First-principles data

a free-standing (111) film of 2 cation layers cut from polar orthorhombic (Pca21) HfO2, polar axis c, with 4 H2O taken up on each face per 45 Å² cell by r2SCAN+rVV10 (remark: not checked against measurements; includes the effect of the field from its faces' net charge) => surface excess energy per unit area relative to the parent crystal and gaseous H2O at 0 K, averaged over both sides -0.266 J m-2, energy with respect to the bulk monoclinic (P21/c) phase and isolated H2O at 0 K -141.6 meV per cation
hydroxylated α-cristobalite SiO2(101) with 4.9 single silanols per nm², reaction O-Sn(NMe2)3* + OH → O-Sn(NMe2)2(OH)* + NMe2 (ligand's substitution by a radical; following O-H* + Sn(NMe2)4 → O-Sn(NMe2)3* + HNMe2; the grafted Sn is bonded to one O of the surface), periodic surface cell, 1.63 nm² by rev-vdW-DF2//r2SCAN+rVV10 (remark: not checked against measurements; the saddle may be that of another motion) => energy of the transition state above the separated reactants -1.83 eV, energy barrier of the reverse surface reaction, from adsorbed products 0.20 eV
parallel bilayer of InSe with its upper layer shifted 1/6 of the cell's long diagonal from AbbA AbbA stacking, under a vertical pressure of 0.5 GPa, sites lettered from the bottom, anions in capitals, AbbA BccB is at 1/3 by r2SCAN+rVV10 (remark: not checked against measurements) => energy (enthalpy) relative to AbbA BccB stacking 73.38 meV per unit cell, van der Waals gap (distance between facing atomic planes) 3.430 Å, electrostatic potential difference (vacuum above minus vacuum below) 0.8 mV
In(NMe2)3 adsorbed on hydroxylated bixbyite In2O3(111), with 3.4 bridging OH per nm², coverage 0.56 per nm², intact by RPBE-D3//r2SCAN+rVV10 (remark: not checked against measurements; counts from the monomer, though the vapour can be largely dimers; at best metastable, as a reacted form is lower in r2SCAN+rVV10; a bond of the surface opens) => adsorption energy (negative if bound) -2.41 eV
clean Si(001)-2×1, strained by −1.5% in its plane, reaction Ge (second layer) + Si (top layer) → Ge (top layer) + Si (second layer) (direct exchange between the top two layers; the two bonded atoms swap places directly, with no adatom or vacancy to help), 2.29 nm² cell by rev-vdW-DF2//r2SCAN+rVV10 (remark: not checked against measurements; a bare dimer is flat rather than buckled in some state) => reaction energy ΔE -0.22 eV, reaction energy for forming the product at the most favorable site found -0.39 eV
bare W(110) surface, full inhibitor layer of phenol (bound by phenol → C6H5O* + ½ H2), in-plane cell area 1.48 nm², areal density of 2.7 molecules/nm² by r2SCAN+rVV10 (remark: this method missed its lab check on layers' densities and losses) => mean reaction energy per molecule -3.07 eV, reaction energy of putting back the most weakly held molecule -1.72 eV
NbCl2 + Cl channel of gas-phase NbCl3 dissociation by CCSD(T)//ωB97X-D3(BJ) (remark: not checked against measurements) => bond strength (BDE, 0 K) 4.25 eV
AlOs (Pm-3m, #221), interstitial H diffusion by RPBE on rescaled r2SCAN geometries (remark: not checked against measurements) => 3D migration energy barrier E_m without zero-point correction 0.24 eV, ZPE-corrected 3D migration barrier (ZPE from r2SCAN) 0.19 eV
α-Ga2O3 (R-3c), Sn on Ga's site, charge +1 by HSE06 => on-site spring constant k_min of tin in the most compliant direction 27.0 eV/Å², on-site IFC of Sn (intermediate axis) 32.2 eV/Å², Sn self-force constant along the stiffest principal axis 32.2 eV/Å²
rock-salt MgO, Ba(Mg) defect, neutral, defect concentration 1 × 10²⁰ cm⁻³ by r2SCAN + T-matrix and Boltzmann transport (remark: this method missed its lab check) => relative reduction in κ_ph (300 K) 37 %, 300 K thermal resistivity rise due to defects 11 m K/kW
bare Co(0001) surface, reaction Ru(tmm)(CO)3 → Ru(tmm)(CO)2* + CO* (Ru(tmm)(CO)3 = tricarbonyl(trimethylenemethane)ruthenium) at a full inhibitor layer of ethanol (bound by EtOH → C2H5O* + ½ H2; 5.4 per nm²), less one molecule per cell,, 1.47 nm² periodic slab, gas held at 10 Pa by transition-state theory on rev-vdW-DF2//r2SCAN+rVV10 (remark: not checked against measurements; from a constrained structure, not a true saddle; the reference layer relaxed to a lower form; the top may be a constrained point on the way into the layer; with estimated vibrations) => log10 of the first-order rate constant for reaction of the adsorbed species, in s⁻¹, at 250 °C 0.5
face-centered cubic Ag, Cd(Ag) defect by GGA-PBEsol (remark: this method missed its lab check) => elastic dipole P, with P_ij = P δ_ij (positive for expansion of the host) 2.0 eV
the gas-phase dissociative electron attachment e⁻ + C6F14 → CF3CFCF2CF2CF2CF3⁻ + F, parent molecule: perfluorohexane by r2SCAN-D4//ωB97X-D3(BJ) (remark: not checked against measurements) => 0 K thermochemical limit for the reaction 2.13 eV
ZrO2:Sr (Pca2₁, 3.12% cation-site substitution, 1.56% of O sites vacant for charge balance), (111) film, biaxial strain ε = -2%, one quasi-random cation arrangement in a Zr31SrO63 cell by r2SCAN+rVV10 => effective CN of Sr 6.3, average length of bonds to Sr 2.429 Å, effective CN of Zr 6.7, average length of bonds to Zr 2.130 Å, effective CN of O 3.4, average length of bonds to O 2.131 Å
gas-phase dissociative ionization e⁻ + ZrF4(OMe2) → ZrF3(OMe2)⁺ + F + 2 e⁻ by PBE0-D3(BJ)//ωB97X-D3(BJ) (remark: not checked against measurements) => 0 K thermochemical limit for the reaction 12.34 eV
beta-Si3N4 (P63/m, #176), Ge(N) defect, N site with Si coordination number 3 and average bond distance 1.73 Å, supercell moment 1 μB for charge 0, 0 μB for charge -1, metastable atomic arrangement for charge -1 by HISS (remark: one charge is never the lowest (negative U); such values missed their lab check) => emission FWHM at 0 K for electron capture in charge state 0 0.61 eV, free-to-bound emission linewidth at 0 K (hole capture in charge state -1) 0.61 eV